According to rev-vdW-DF2//r2SCAN+rVV10, the reaction Ru(tmm)(CO)3 → Ru(tmm)(CO)2* + CO (Ru(tmm)(CO)3 = tricarbonyl(trimethylenemethane)ruthenium) at a full inhibitor layer of bis(dimethylamino)dimethylsilane (bound by SiMe2(NMe2)2 + H* → SiC4H12N* + C2H7N; 1.8 per nm²) on amorphous Al2O3 surface with an OH density of 7.2 nm⁻² (1.11 nm² cell) (remark: not checked against measurements; one patch of a glass that a learned potential made; the slab has a lower form) has a reaction energy (from the separated reactants to the adsorbed products) of 1.58 eV and a reaction energy (from the separated reactants to the separated products) of 1.70 eV.

At the r2SCAN+rVV10 level, the reaction HfCp(NMe2)3 → C11H22HfN3* + H* (by C-H scission; HfCp(NMe2)3 = (cyclopentadienyl)tris(dimethylamido)hafnium) at a full inhibitor layer of benzenethiol (bound by PhSH → C6H5* + S* + ½ H2; 1.9 per nm²) on bare Ru(0001) (1.57 nm² cell) (remark: not checked against measurements; a product has no bond to the surface, and might desorb; the inhibitors move aside, over an unknown barrier) shows a reaction energy (from the separated reactants to the adsorbed products) of 0.37 eV.

At the rev-vdW-DF2//r2SCAN+rVV10 level, the reaction [C4H9O3P]H* + MoO2Cl2 → [C4H9O3P]MoO2Cl* + HCl at a full inhibitor layer of butylphosphonic acid (bound by BuPO3H2 → PC4H10O3* + ½ H2; 5.9 per nm²), less one molecule per cell, on bare Mo(110) surface (1.54 nm² cell) (remark: not checked against measurements; the reference layer relaxed to a lower form) shows a reaction energy (from the separated reactants to the separated products) of 0.80 eV.

According to optB88-vdW//rev-vdW-DF2, the reaction SiCl3N(C(CH3)(NCH(CH3)2))(CH(CH3)2)* → iPr-amd* + SiCl3* on Si-terminated NiSi2(111) (iPr-amd: N,N'-diisopropylacetamidinate) (remark: not checked against measurements; a lower, chelated state may have been missed) has a reaction energy (each species adsorbed separately) of -1.25 eV.

According to rev-vdW-DF2, the reaction CH2CCHCCH* → CH2CCHCC* + H* on Al/Ni-terminated NiAl(110) (remark: not checked against measurements) has a reaction energy (each species adsorbed separately) of 0.18 eV.

According to r2SCAN+rVV10//rev-vdW-DF2, the reaction AlHI* → AlH* + I* on Al/Sc-terminated Al3Sc(111) (remark: this method puts whole depositions too far uphill) has a reaction energy (each species adsorbed separately) of -0.20 eV.

At the r2SCAN+rVV10//rev-vdW-DF2 level, the reaction Ir(EtCp)(CO)2* → Ir(CO)2* + (EtCp)* on Ir(111) (remark: this method puts whole depositions too far uphill) shows a reaction energy (each species adsorbed separately) of -0.24 eV.

At the rev-vdW-DF2 level, the decomposition of surface-bound CH3CH to surface-bound CH2CH and hydrogen adatom on Ni(111) (remark: not checked against measurements) shows a reaction energy (each species adsorbed separately) of -0.06 eV.

At the r2SCAN+rVV10 level, the reaction O-H* + HfCl4 → O-HfCl3* + HCl at a full inhibitor layer of (dimethylamino)trimethylsilane (bound by SiMe3(NMe2) + H* → SiC3H9* + C2H7N; 3.0 per nm²) on hydroxylated monoclinic ZrO2(-111) with 4.5 bridging OH nm⁻² (1.33 nm² cell) (remark: not checked against measurements; the separated products may be too high) shows a reaction energy (from the separated reactants to the separated products) of 1.97 eV.

According to RPBE//r2SCAN+rVV10, the ligand transfer O* + BF3 → O-BF2* + F*, which hands F to a top Hf atom (originally bonded to 6 O) on m-HfO2(-111), clean surface (1.31 nm² cell) (remark: not checked against measurements; the ligand ends on another atom) has a reaction energy (from the separated reactants to the product, at the best site found) of -0.81 eV.

According to rev-vdW-DF2, the reaction Cu(P(CH3)3)(acac)* + H* → Cu(P(CH3)3)* + Hacac* on Cu(111) (Hacac: acetylacetone (enol), acac: acetylacetonate) (remark: this method puts whole depositions too far uphill) has a reaction energy (each species adsorbed separately) of 0.24 eV.

According to r2SCAN+rVV10//rev-vdW-DF2, the decomposition of surface-bound HCOOH to surface-bound COOH and hydrogen adatom on Rh(111) (remark: not checked against measurements; the slab's lower magnetic state isn't used) has a reaction energy (each species adsorbed separately) of -0.75 eV.

At the rev-vdW-DF2 level, the elementary step Ta(NH2)F2* → Ta(NH2)F* + F* on the N-terminated (10-11) surface of ε-phase TaN (remark: this method puts whole depositions too far uphill) shows a reaction energy (each species adsorbed separately) of -0.34 eV.

According to RPBE//r2SCAN+rVV10, the etch step *AlI + *I → AlI2(g) (the Al is an adatom, and takes I from the terrace) on Al(111) with 3.6 I/nm² on the terrace (1.10 nm² cell) (remark: not checked against measurements; another form of the site takes a further ligand with no barrier; other bonds change too; the open-shell product is less sure) has a reaction energy (to the separated products) of 1.22 eV.

According to rev-vdW-DF2//r2SCAN+rVV10, the reaction O-H* + Ge2H6 → O-GeH2(GeH3)* + H2 on methylated a-SiO2 slab modeling SiOCH, bearing 2.8 Si-CH3 groups and 1.4 OH groups per nm² (1.45 nm² cell) (remark: not checked against measurements; one patch of a glass that a learned potential made; the slab may have a lower form) has a reaction energy (from the separated reactants to the adsorbed products) of -0.45 eV, a reaction energy (from the separated reactants to the separated products) of -0.38 eV and a desorption energy of the gaseous product of 0.06 eV.

According to optB88-vdW//r2SCAN+rVV10, the reaction MoCl5 → MoCl4* + Cl* at a full inhibitor layer of 3-hexyne (bound by hexyne → C6H9* + ½ H2; 3.4 per nm²) on bare W(110) surface (1.48 nm² cell) (remark: not checked against measurements; the inhibitors move aside, over an unknown barrier) has a reaction energy (from the separated reactants to the adsorbed products) of 0.27 eV.